We ran r2SCAN+rVV10 on the reaction [C6H6N]* + TiI4 → I* + [C6H6N]TiI3 at a full inhibitor layer of aniline (bound by aniline → C6H6N* + ½ H2; 5.4 per nm²), less one molecule per cell, on clean (111) surface of copper (1.48 nm² surface unit cell) (remark: not checked against measurements; a lower path may exist; from a constrained structure, not a true saddle) and found that its ΔETS (vs. separated reactants) is 1.87 eV and its surface reaction barrier starting from the adsorbed state is 2.34 eV.
When the reaction Hf(MeCp)2Me2 → C14H19Hf* + H* (by C-H scission; Hf(MeCp)2Me2 = dimethylbis(methylcyclopentadienyl)hafnium) on bare C54-phase TiSi₂(001) (1.57 nm² surface unit cell) is calculated with rev-vdW-DF2//r2SCAN+rVV10 (remark: r2SCAN+rVV10 missed its lab check on barriers; the slab has a lower form), the ΔETS (vs. separated reactants) is -0.76 eV.
When the reaction O-[C3H9Si]* + Al(iBu)3 → O-Al(iBu)2* + [C3H9Si]iBu (Al(iBu)3 = triisobutylaluminium) at a full inhibitor layer of (dimethylamino)trimethylsilane (bound by SiMe3(NMe2) + H* → SiC3H9* + C2H7N; 0.7 per nm²) on methylated amorphous SiO₂ with 2.8 × 10¹⁴ Si-CH₃/cm² and 1.4 × 10¹⁴ OH/cm² (SiOCH model) (1.45 nm² surface unit cell) is calculated with HSE06-D3(BJ)//r2SCAN+rVV10 (remark: not checked against measurements; one patch of a glass that a learned potential made; the slab may have a lower form), the ΔETS (vs. separated reactants) is 0.98 eV, the surface reaction barrier starting from the adsorbed state is 1.96 eV, the ΔE, separated reactants → adsorbed products is -1.32 eV and the reaction energy to the fully separated products, referenced to the separated reactants is -0.72 eV.
We ran optB88-vdW//r2SCAN+rVV10 on the reaction Hf(NMe2)4 → Hf(NMe2)3* + NMe2* (Hf(NMe2)4 = tetrakis(dimethylamido)hafnium) at a full inhibitor layer of acetone (bound by acetone → C3H5O* + ½ H2; 4.7 per nm²) on clean (110) surface of tungsten (1.48 nm² surface unit cell) (remark: not checked against measurements; a structure isn't fully relaxed; from a constrained structure, not a true saddle) and found that its ΔETS (vs. separated reactants) is 2.65 eV, its surface reaction barrier starting from the adsorbed state is 3.61 eV and its ΔETS = ETS(with inhibitor) − ETS(without inhibitor), best site on each surface is 5.61 eV.
We ran HSE06-D3(BJ)//r2SCAN+rVV10 on the reaction O-[C3H9Si]* + InMe3 → O-InMe2* + [C3H9Si]Me (InMe3 = trimethylindium) at a full inhibitor layer of (dimethylamino)trimethylsilane (bound by SiMe3(NMe2) + H* → SiC3H9* + C2H7N; 2.5 per nm²), less one molecule per cell, on amorphous HfO₂ with 6.7×10¹⁴ OH/cm² (1.19 nm² surface unit cell) (remark: not checked against measurements; one patch of a glass that a learned potential made) and found that its ΔETS (vs. separated reactants) is 1.19 eV, its surface reaction barrier starting from the adsorbed state is 2.55 eV, its ΔE, separated reactants → adsorbed products is -0.32 eV and its reaction energy to the fully separated products, referenced to the separated reactants is 0.26 eV.
When the reaction Hf(NMe2)4 → Hf(NMe2)3* + NMe2* (Hf(NMe2)4 = tetrakis(dimethylamido)hafnium) at a full inhibitor layer of octylphosphonic acid (bound by OctPO3H2 → PC8H18O3* + ½ H2; 5.7 per nm²) on clean (0001) surface of ruthenium (1.57 nm² surface unit cell) is calculated with r2SCAN+rVV10 (remark: not checked against measurements; a structure isn't fully relaxed; a surface atom is drawn up, over an unknown barrier; from a constrained structure, not a true saddle), the ΔETS (vs. separated reactants) is 6.79 eV, the surface reaction barrier starting from the adsorbed state is 7.36 eV and the ΔETS = ETS(with inhibitor) − ETS(without inhibitor), best site on each surface is 9.99 eV.
When the reaction [C6H12BO2]* + Ru(tmm)(CO)3 → [C6H12BO2]Ru(tmm)(CO)2* + CO (Ru(tmm)(CO)3 = tricarbonyl(trimethylenemethane)ruthenium) at a full inhibitor layer of pinacolborane (bound by HBpin + H* → BC6H12O2* + H2; 1.7 per nm²), less one molecule per cell, on a-Si₃N₄ with an areal density of 4.3 per nm² for NH₂ and 4.3 per nm² for NH (1.16 nm² surface unit cell) is calculated with ωB97M-V//r2SCAN+rVV10 (remark: not checked against measurements; its edge-sharing tetrahedra may be unusually reactive; one patch of a glass that a learned potential made; the slab has a lower form), the ΔETS (vs. separated reactants) is 0.99 eV, the surface reaction barrier starting from the adsorbed state is 1.89 eV, the ΔE, separated reactants → adsorbed products is 0.59 eV and the reaction energy to the fully separated products, referenced to the separated reactants is 0.77 eV.
When the reaction [C8H17S]* + Ru(tmm)(CO)3 → [C8H17S]Ru(tmm)(CO)2* + CO (Ru(tmm)(CO)3 = tricarbonyl(trimethylenemethane)ruthenium) at a full inhibitor layer of 1-octanethiol (bound by OctSH → C8H17S* + ½ H2; 5.6 per nm²) on pristine TiN(100) (1.78 nm² surface unit cell) is calculated with rev-vdW-DF2//r2SCAN+rVV10 (remark: not checked against measurements; a structure isn't fully relaxed; from a constrained structure, not a true saddle), the ΔETS (vs. separated reactants) is 11.71 eV and the surface reaction barrier starting from the adsorbed state is 11.96 eV.
We ran r2SCAN+rVV10 on the reaction [C8H18O3P]* + Mo(CO)6 → [C8H18O3P]Mo(CO)5* + CO at a full inhibitor layer of octylphosphonic acid (bound by OctPO3H2 → PC8H18O3* + ½ H2; 5.9 per nm²), less one molecule per cell, on clean (110) surface of molybdenum (1.54 nm² surface unit cell) (remark: not checked against measurements; from a constrained structure, not a true saddle; the reference layer relaxed to a lower form) and found that its ΔETS (vs. separated reactants) is 5.19 eV and its surface reaction barrier starting from the adsorbed state is 5.78 eV.
We ran rev-vdW-DF2//r2SCAN+rVV10 on the reaction O-H* + HfCl4 → O-HfCl3* + HCl at a full inhibitor layer of 3-hexyne (bound by hexyne + H* → C6H11*; 2.8 per nm²), less one molecule per cell, on wurtzite CoO(0001) with 5.7 bridging OH per nm² (a model of native cobalt oxide) (1.40 nm² surface unit cell) (remark: not checked against measurements; from a constrained structure, not a true saddle; the products lie above the transition state; this method nearly closes the oxide's gap) and found that its ΔETS (vs. separated reactants) is -1.68 eV and its ΔETS = ETS(with inhibitor) − ETS(without inhibitor), best site on each surface is 0.38 eV.